Computed values

harmonic transition-state theory on r2SCAN+rVV10//rev-vdW-DF2 predicts that the reaction Hf(CH3)2Cp2* → Hf(CH3)2(Cp)* + (Cp)* on Hf/N-terminated HfN(100) (remark: the same calculation in rev-vdW-DF2 missed its lab check on barriers; the saddle is mainly another motion than the bond's breaking) has a log10 k_b (s⁻¹ per site, unit coverages) at 300 °C of -13.6 and a log10 of the reactive sticking probability at 300 °C of -1.0.

DFT-PBEsol gives Rh randomly substituted for Ir in iridium (space group Fm-3m, no. 225) (c = 25.0/100 per lattice site) a typical d_NN(Rh–Rh) of 2.70 angstrom, a typical interatomic distance from rhodium to the closest iridium atom of 2.69 angstrom and a typical d_NN(Ir–Ir) of 2.69 angstrom.